DFT results

rev-vdW-DF2 predicts that the band of the symmetric C-H stretch of CH3 bonded to N (one mode per cell) at the reacting site before the step O-Hf(NEtMe)(OH)2* + H2O → O-Hf(OH)3* + HNEtMe (earlier: Hf(NEtMe)4 binds at O-H and loses NEtMe as HNEtMe, then H2O replaces the grafted group's NEtMe with OH, releasing HNEtMe (twice)) on (101) surface of α-cristobalite SiO2 with 4.9 Q³ silanols/nm² (1.6 nm² surface cell) has a mean bond distance of the stretching bonds of 1.108 Å.
HSE06 hybrid DFT predicts that the complex formed by a silicon dopant on a hafnium site and a scandium dopant on a hafnium site in monoclinic HfO2 (charge 0, spin 1/2, about C1 symmetry, nucleus: O with 1 Si at 1.73 Å and 1 Hf at 2.21 Å, with the most spin) (remark: a lower, rearranged state exists) has a local p-channel spin population (PAW-sphere projection) of 0.442 electrons.